DFT results

| formula | space group | case | theory | result |
|---|---|---|---|---|
| Bi1 Na1 O6 Sn2 | #146 | Sn-site Sb (site 2 of 2), 1 out of 6 | PET-OMat-S (machine-learned potential) | substitution energy 1.17 eV |
| Ag1 In2 Li1 Te4 | #82 | - | DFT (PBEsol) | calculated largest energy gap near the Fermi level 0.806 eV; calculated E_LUMO − E_HOMO 0.806 eV |
| wurtzite GaAs | #186 | neutral Ga self-interstitial, As-rich environment, 36 atoms per supercell | DFT (PBEsol) | E_form 2.60 eV |
| Cu2 Ge1 Mg1 Te4 | #82 | neutral interstitial Li, 32-atom supercell, elemental reference states | DFT (PBEsol) | E_form -0.86 eV |